Computed values

| Compound | System | Theory | Result |
|---|---|---|---|
| hcp-Ru (21-31) twin boundary (solute: H) | interstitial site, solute coverage 1.07 atoms/nm² | DFT-r2SCAN | shortest H-Ru distance 1.87 Å; Bader charge of the H solute -0.21 e; expansion normal to the boundary, relative to the clean one 0.02 Å |
| interstitial H at the Σ5(210)[001] STGB in CsCl-type RuAl | 0.84 solutes per nm² of boundary | DFT-r2SCAN | shortest H-Ru distance 1.88 Å; expansion normal to the boundary, relative to the clean one 0.01 Å |